Task: estimate the r2SCAN meta-GGA result for substitutional Cd on the Ga site (Cd_Ga) (next to 12 Fe and 2 Ga) in Fe13Ga3 (Amm2, orthorhombic) (1 out of 6).
Answer: lattice parameter a 8.240 Å, b lattice parameter 5.725 Å, c-axis length 8.360 Å, doped-site bond distance d_avg, averaged over the 14 nearest neighbours 2.739 Å and change in average atomic volume 1.603 %

Q: What does DFT (PBEsol) give for substitutional Ge on the Bi site (Ge_Bi) (12-fold site) in In5Sn2Bi5 (C2/m, monoclinic) (1 out of 15)?
A: The lattice parameter a is 11.31 Å, the b lattice parameter is 5.136 Å, the c-axis length is 12.49 Å, the doped-site bond distance d_avg, averaged over the 12 nearest neighbours is 3.354 Å and the change in average atomic volume is -1.413 %.

Task: estimate the r2SCAN meta-GGA result for substitutional Li on the Ag site (Li_Ag) in SrPtAgGa2 (Cmme, orthorhombic) (1 out of 6).
Answer: lattice parameter a 6.314 Å, b lattice parameter 6.330 Å, c-axis length 10.39 Å, doped-site bond distance d_avg, averaged over the 4 nearest neighbours 2.684 Å and change in average atomic volume 0.017 %

Task: estimate the r2SCAN meta-GGA result for YZrIr (P31m).
Answer: lattice parameter a 7.042 Å and c-axis length 4.652 Å

Q: What does r2SCAN meta-GGA give for substitutional Se on the S site (Se_S) (site 2 of 3) in Ag2CdGeS4 (Pmn21, orthorhombic) (1 out of 16)?
A: The lattice parameter a is 7.797 Å, the b lattice parameter is 7.110 Å, the c-axis length is 6.686 Å, the doped-site bond distance d_avg, averaged over the 4 nearest neighbours is 2.582 Å and the change in average atomic volume is 0.769 %.

Q: What does HSE06 hybrid DFT give for substitutional Zn on the Nb site (Zn_Nb) in wolframite-type scandium orthoniobate (P2/c, monoclinic) (1 out of 4)?
A: The lattice parameter a is 4.800 Å, the b lattice parameter is 5.711 Å, the c-axis length is 5.118 Å, the doped-site bond distance d_avg, averaged over the 6 nearest neighbours is 2.041 Å and the change in average atomic volume is 0.866 %.

Task: estimate the r2SCAN meta-GGA result for SiGe3C4 (Cm, monoclinic).
Answer: lattice parameter a 11.85 Å, b lattice parameter 3.185 Å, c-axis length 5.516 Å and angle β between the conventional lattice vectors a and c 117.7 deg

Task: estimate the r2SCAN meta-GGA result for substitutional S on the As site (S_As) (site 1 of 4) in Ga2Al2B3As7 (I-4m2, tetragonal) (7.14% S substitution).
Answer: lattice parameter a 3.730 Å, c-axis length 37.83 Å, doped-site bond distance d_avg, averaged over the 4 nearest neighbours 2.421 Å and change in average atomic volume 0.575 %

Task: estimate the r2SCAN meta-GGA result for AlGeP (P3m1, trigonal).
Answer: lattice parameter a 3.917 Å, c-axis length 9.632 Å, density ρ 3.389 g/cm3, average nearest-neighbour interatomic distance 2.377 Å and smallest interatomic separation 2.361 Å

Task: estimate the r2SCAN meta-GGA result for substitutional Sn on the Si site (Sn_Si) in ZrSiP2 (Pm, monoclinic) (25% Sn substitution).
Answer: lattice parameter a 3.724 Å, b lattice parameter 3.718 Å, c-axis length 5.407 Å, doped-site bond distance d_avg, averaged over the 3 nearest neighbours 2.508 Å and change in average atomic volume 3.754 %

Q: What does r2SCAN meta-GGA give for substitutional Ti on the Y site (Ti_Y) in LaYRu2Zn (Cm, monoclinic) (1 out of 6)?
A: The lattice parameter a is 9.340 Å, the b lattice parameter is 5.697 Å, the c-axis length is 4.303 Å, the doped-site bond distance d_avg, averaged over the 15 nearest neighbours is 3.217 Å and the change in average atomic volume is -1.544 %.

Task: estimate the r2SCAN meta-GGA result for Ba3CaMg (Cmcm).
Answer: lattice parameter a 6.443 Å, b lattice parameter 25.02 Å and c-axis length 6.413 Å